DFT results

We ran DFT-LDA on ordered In0.5Ga0.5Se0.5Te0.5 (R3m, #160) (ε_biax = -1.5% in the (0001) plane) (remark: without LO-TO splitting) and found that its top zone-centre optical mode is 263 cm⁻¹.
When lithium niobite (LiNbO2) (ε_biax = +1% in the (0001) plane) is calculated with MACE-MPA-0 (machine-learned potential), the total energy per atom referenced to zero strain is 2.880 meV atom⁻¹ and the average in-plane normal stress (+ tensile, − compressive) is 4.503 GPa.
We ran r²SCAN+D4 on 6H-ZnS (P63mc) (started as P63mc) and found that its relative energy vs. the R3m polymorph is -0.29 meV atom⁻¹.
When cubic perovskite silver tantalate (keeping the KTaO3 lattice) is calculated with GGA-PBE, the average electron effective mass is 0.34 m_e.
When a 2D sheet of SnBi2Te4 (tin bismuth telluride) is calculated with HSE, the theoretical bandgap energy is 1.10 eV.
When L12 Pt3Ga is calculated with BLYP, the Fermi velocity averaged over the Fermi surface is 3.199 10⁵ m/s, the VRH shear modulus G is 51.52 GPa, the Young's modulus E in the Hill approximation is 140.5 GPa, the elastic stiffness c11 is 222.4 GPa, the elastic stiffness c12 is 145.7 GPa and the elastic stiffness c44 is 62.78 GPa.
When BaInP (barium indium phosphide) (I4_1md, #109) is calculated with GGA-PBEsol, the a-axis length is 4.810 Å, the lattice parameter c is 15.03 Å, the volumetric mass density is 5.410 g/cm³, the mean nearest-neighbor separation is 2.827 Å, the shortest Ba–neighbor distance in the first coordination shell is 3.340 Å and the longest center-to-vertex distance in the Ba coordination polyhedron is 3.693 Å.
When NiCu (P-6m2) is calculated with GGA-PBE, the ρ_0 × λ (∥ c) is 11.01 10⁻¹⁶ Ω m².
When HfPtS4 (hafnium platinum sulfide) (P2/m, #10) ([100] axis strained uniaxially by +2%) is calculated with PBE+D3(BJ) (remark: without LO-TO splitting), the top zone-centre optical mode is 345 cm⁻¹.
When a 2D sheet of titanium diselenide (keeping the TiS2 lattice) is calculated with MS2, the ionization potential (IP) is 5.74 eV.
We ran PBE+D4 on the Hg-In compound HgIn (R-3m, #166) and found that its mean density of states in a window of roughly ±0.2 eV centred on E_F is 0.440 states/eV per atom and its Fermi velocity averaged over the Fermi surface is 11.95 10⁵ m/s.
We ran r²SCAN on Ti2MoPtSi4 (titanium molybdenum platinum silicide) (Pm, #6) (+3% (001) biaxial strain, out-of-plane dimension fixed) and found that its mean density of states in a window of roughly ±0.2 eV centred on E_F is 0.626 states/eV per atom and its average in-plane normal stress (+ tensile, − compressive) is 10.03 GPa.